Computed values

Within HSE06@PBE, La2Y3LuO9 (P3m1) (-1.2% uniaxial strain along [0001]) is found to have a calculated min. direct gap of 5.722 eV.
Within TM, RbMgCuTe2 (I-4m2) is found to have a calculated min. direct gap of 1.889 eV.
Within r²SCAN, Ba2Sc3GaO8 (P3) is found to have a calculated min. direct gap of 3.879 eV.
Within QSGW, Pb2Mg2SSe3 (P3m1) is found to have a calculated min. direct gap of 2.810 eV.
Within LC-ωPBE, Mg2GeSe4 (Fd-3m) (+1.5% biaxial strain in the (001) plane, other dimensions held) is found to have a calculated min. direct gap of 4.980 eV, a strain energy of 4.933 meV/atom and an avg. in-plane stress (+ = tension) of 2.488 GPa. In the lab, unstrained Mg2GeSe4 (orthorhombic, Pnma) shows a band gap of 2.02 eV (single crystal).
Within HSE06+D3, C10H12P2O4 (P-1) (at 2 GPa) is found to have a calculated min. direct gap of 4.569 eV and a reciprocal of the direction-averaged inverse hole effective mass of 1.803 m_0.
brownmillerite Sr2In2O5 (Ima2) (+1.6% biaxial strain in the (100) plane, other dimensions held) was studied in MS-PBEl, where its calculated min. direct gap equals 1.214 eV.
PbSbSe2I (C2/m) was studied in MGGAC, where its calculated min. direct gap equals 1.534 eV.
Within HSE06, Y2Nb2SiO9 (C2/m) (on the lattice of La2Nb2SiO9) is found to have a calculated min. direct gap of 1.079 eV.
Within LDA, TiSi4C5 (R3m) (+2% uniaxial strain along [1-100]) is found to have a calculated min. direct gap of 1.226 eV.
Within rVV10, Ge2H6O2S (Cmcm) (-2.25% uniaxial strain along [010]) is found to have a calculated min. direct gap of 2.692 eV.
Within r2SCAN+D3(BJ), TiZrPtS6 (P3m1) (at 1 GPa) is found to have a calculated min. direct gap of 0.406 eV.